First-principles data

Crystal & Space group & Case & Method & Remark & ΔE$_{sub}$ [eV] \\
\hline
Al$_5$GaAs$_4$Sb$_2$ & P1, triclinic & $\mathrm{Ge_{Al}}$ (site 3 of 5), 1 in every 10 substituted & r2SCAN+rVV10 & doubtful: it includes the strain energy of another functional's geometry & 1.87 \\
wurtzite GaAs & P63mc & Zn substituting for Ga, 1 in 24 & rSCAN & doubtful: it includes the strain energy of another functional's geometry & 0.69 \\